At the r²SCAN level, Mo self-diffusion along the Σ9 (221)[1-10] symmetric tilt grain boundary in bcc Mo (remark: this method missed its lab check) shows an Em of the Mo vacancy along [1-10] of 0.05 eV, an Em of the Mo vacancy along [11-4] of 1.63 eV, a Mo self-interstitial migration energy along [1-10] of 0.70 eV and a Mo self-interstitial migration energy along [11-4] of 1.53 eV.